* nickel disilicide (NiSi2) [Fm-3m], random distribution of F on the Si sublattice, Si-site fraction 18%, overall site fraction 12.1/100: PBEsol (remark: the lattice partly rebuilt itself on relaxing; not fully relaxed) density 4.69 g/cm³, volume change from the perfect crystal with as many sites (uncertain by 0.5 points or more) 0.8 %